Computed values

surface step CH2C(C)C(CH2)CH2* + O* → CH2C(C)C(CH)CH2* + OH* on the (10-15) face of ruthenium; optB88-vdW//rev-vdW-DF2 (remark: the same calculation in rev-vdW-DF2 missed its lab check); activation barrier from reactants adsorbed at infinite separation: 1.82 eV
the reaction MoH2(EtCp)2* + O* → MoH2(cyclo[C(CHCH3)CHCHCHCH])(EtCp)* + OH* on Mo(110); optB88-vdW//rev-vdW-DF2 (remark: the same calculation in rev-vdW-DF2 missed its lab check); activation barrier from reactants adsorbed at infinite separation: 1.42 eV